Calculated properties

r²SCAN+SOC gives RhS₂Te(112̄0) (space group R3̄m, No. 166) (10.6 Å film) a surface energy of 0.74 J/m².
r2SCAN gives the (110) surface of YSc2Cu (space group Cmcm) (4.2 Å film) a surface energy of 1.35 J/m².